With HSE06-D3(BJ)//r2SCAN+rVV10 with a ωB97M-V cluster correction, we obtain for the reaction Ta-O-H* + InMe3 → Ta-O-InMe2* + CH4 (next cycle's ligand exchange; following O-H* + TaCl5 → O-TaCl4* + HCl and then O-TaCl4* + H2O → O-TaCl3(OH)* + HCl and then O-TaCl3(OH)* + H2O → O-TaCl2(OH)2* + HCl and then O-TaCl2(OH)2* + H2O → O-TaCl(OH)3* + HCl and then O-TaCl(OH)3* + H2O → O-Ta(OH)4* + HCl; the grafted Ta is bonded to one O and one OH of the surface) on (101) face of α-cristobalite (SiO2) bearing 4.9 single silanols (≡Si–OH) per square nanometre (A_cell = 1.63 nm²) (remark: r2SCAN+rVV10 missed its lab check on barriers) an E(TS) − E(adsorbed reactants) of 0.42 eV, a transition-state energy relative to the separated reactants of -0.63 eV and an E_a,rev (from adsorbed products) of 1.59 eV.